Calculated properties

Formula, Space group, Case, Functional, Result
CdHgZn6Se8, No. 156, -, DFT-r2SCAN, lowest optical phonon at the zone centre (negative if imaginary) 16.18 cm⁻¹; lattice thermal conductivity across the c axis at 300 K 3.340 W/(m K)
In2Al2NSb3, No. 25, -, PET-OMat-S (machine-learned potential), lowest optical phonon at the zone centre (negative if imaginary) 25.57 cm⁻¹
BeZn4Se3Te2, No. 44, -, PET-OMat-S (machine-learned potential), lowest optical phonon at the zone centre (negative if imaginary) 45.34 cm⁻¹; mean lattice thermal conductivity at 300 K 8.457 W/(m K); mean lattice thermal conductivity at 300 K with a single isotope of each element 8.778 W/(m K)
Sr2MnO2Cl2, I4/mmm, "+1.6% uniaxial strain along [001], other dimensions held", DFT-PBEsol, lowest optical phonon at the zone centre (negative if imaginary) 83.87 cm⁻¹
TaNb4Mo, Cmmm, -1% uniaxial strain along [100], DFT-PBEsol, lowest optical phonon at the zone centre (negative if imaginary) 114.7 cm⁻¹
AlScIn2N4, No. 8, -, PET-OMAD-S (machine-learned potential), lowest optical phonon at the zone centre (negative if imaginary) 135.6 cm⁻¹
HfTiSi2S8, No. 119, -, r2SCAN+D3(BJ)-ATM, lowest optical phonon at the zone centre (negative if imaginary) -55.06 cm⁻¹
Zn2SnSiO6, No. 146, -, r2SCAN+D3(BJ)-ATM, lowest optical phonon at the zone centre (negative if imaginary) 113.1 cm⁻¹; mean electronic relative permittivity 4.022; long-wavelength refractive index (mean over directions) 2.005; birefringence (extraordinary less ordinary index) -0.033
CsKPdC2, No. 156, -, MACE-MPA-0 (machine-learned potential), lowest optical phonon at the zone centre (negative if imaginary) 27.28 cm⁻¹
CdHgS2, No. 160, -, DFT-r2SCAN, lowest optical phonon at the zone centre (negative if imaginary) 20.33 cm⁻¹
Ga5InN6, No. 156, -, DFT-PBEsol, lowest optical phonon at the zone centre (negative if imaginary) 59.67 cm⁻¹
Cu2MnSnSSe3, No. 8, -, DFT-PBEsol, lowest optical phonon at the zone centre (negative if imaginary) 57.40 cm⁻¹
MgCdS2, R3m, +0.5% uniaxial strain along [0001], DFT-r2SCAN, lowest optical phonon at the zone centre (negative if imaginary) 60.86 cm⁻¹; mean lattice thermal conductivity at 300 K 13.24 W/(m K); lattice thermal conductivity across the c axis at 300 K 14.99 W/(m K); lattice thermal conductivity along the c axis at 300 K 9.722 W/(m K); mean lattice thermal conductivity at 300 K with a single isotope of each element 13.78 W/(m K)
Zr2RuSi2, Immm, "+1% uniaxial strain along [001], other dimensions held", DFT-r2SCAN, lowest optical phonon at the zone centre (negative if imaginary) 145.5 cm⁻¹
L12 VIr3, -, +1.5% uniaxial strain along [001], SevenNet-l3i5 (machine-learned potential), lowest optical phonon at the zone centre (negative if imaginary) 82.06 cm⁻¹
Sr2RuH6, Fm-3m, "+3% biaxial strain in the (001) plane, other dimensions held", DFT-PBEsol, lowest optical phonon at the zone centre (negative if imaginary) 120.8 cm⁻¹; mean electronic relative permittivity 4.361; long-wavelength refractive index (mean over directions) 2.088; birefringence (extraordinary less ordinary index) -0.008